Simulation summary

compound; space group; theory; remark; energy of mixing from Sn2SiSe3S and Sn2SiTe3S in the Cm structure [meV/atom]
Sn2SiTe2SeS; Cm; HSE06 hybrid DFT; doubtful: the cell and its end members may not have kept one structure; 18.3